a tetragonal CuAl<sub>2</sub>(110)/trigonal PtSe<sub>2</sub>(0001) stack was studied in r2SCAN+rVV10, where its W<sub>sep</sub> equals 0.751 J m-2, its closest atomic contact across the interface equals 2.45 Å and its ΔΦ (CuAl<sub>2</sub> relative to PtSe<sub>2</sub>) equals -0.368 eV.